At the LAK on r2SCAN geometries level, an O atom (neighbours Ga at 1.84 Å (which has 3 O), Ga at 1.89 Å (4 O), In at 2.19 Å (5 O); 2.79 Å from the defect) at an O vacancy (charge +1; the missing O was bonded to 1 In, 1 Ga and 2 Zn; nearest metals Ga at 1.8 Å, In at 2.1 Å, Zn at 2.3 Å, Zn at 2.5 Å and In at 3.6 Å) in amorphous InGaZnO4 (cooled at 270 K/ps) (remark: not checked against measurements; a learned potential made the glass; this form is never the stable one in HSE06) shows an A_iso(¹⁷O) of -64.3 MHz, a smallest-magnitude principal component of the oxygen-17 hyperfine interaction of -55.3 MHz, a ¹⁷O hyperfine principal value (intermediate in magnitude) of -55.7 MHz and a largest-magnitude principal value of the ¹⁷O hyperfine tensor of -81.9 MHz.
According to LAK on r2SCAN geometries, an O atom (neighbours Ga at 1.86 Å (which has 4 O), In at 2.12 Å (5 O), In at 2.13 Å (5 O); 2.89 Å from the defect) at an O vacancy (charge +1; the missing O was bonded to 2 In and 2 Zn; nearest metals Zn at 1.8 Å, In at 2.2 Å, In at 2.5 Å, Zn at 2.6 Å and Ga at 3.3 Å) in amorphous 1:1:2 indium-gallium-zinc oxide (remark: not checked against measurements; a learned potential made the glass; this form is never the stable one in HSE06) has an A_iso(¹⁷O) of -83.0 MHz, a smallest-magnitude principal component of the oxygen-17 hyperfine interaction of -71.0 MHz, a ¹⁷O hyperfine principal value (intermediate in magnitude) of -71.0 MHz and a largest-magnitude principal value of the ¹⁷O hyperfine tensor of -106 MHz.
At the LAK on r2SCAN geometries level, an O atom (neighbours Ga at 1.92 Å (which has 4 O), Ga at 1.95 Å (4 O), Zn at 2.03 Å (4 O), Zn at 2.10 Å (4 O); 3.13 Å from the defect) at an O vacancy (charge +1; the missing O was bonded to 2 Ga and 1 Zn; nearest metals Ga at 1.8 Å, Zn at 2.0 Å, Ga at 2.7 Å, Ga at 3.5 Å and Ga at 3.6 Å) in amorphous Ga-Zn oxide (Ga:Zn = 1:1) (remark: not checked against measurements; a learned potential made the glass; this form is never the stable one in HSE06) shows an A_iso(¹⁷O) of -30.5 MHz, a smallest-magnitude principal component of the oxygen-17 hyperfine interaction of -21.1 MHz, a ¹⁷O hyperfine principal value (intermediate in magnitude) of -21.4 MHz and a largest-magnitude principal value of the ¹⁷O hyperfine tensor of -49.2 MHz.
At the HSE06 on r2SCAN geometries level, an O atom (neighbours Ga at 1.84 Å (which has 3 O), Ga at 1.94 Å (5 O), Ga at 2.04 Å (5 O); 3.88 Å from the defect) at an O vacancy holding one H (charge 0; as H on metal; the missing O was bonded to 3 In and 1 Ga; nearest metals Ga at 1.8 Å, In at 2.2 Å, In at 2.4 Å, In at 2.8 Å and Ga at 3.0 Å) in amorphous InGaO_x (In/Ga = 1/2) (remark: not checked against measurements; a learned potential made the glass; this form is never the stable one in HSE06) shows an A_iso(¹⁷O) of -64.0 MHz, a smallest-magnitude principal component of the oxygen-17 hyperfine interaction of -47.0 MHz, a ¹⁷O hyperfine principal value (intermediate in magnitude) of -48.0 MHz and a largest-magnitude principal value of the ¹⁷O hyperfine tensor of -97.0 MHz.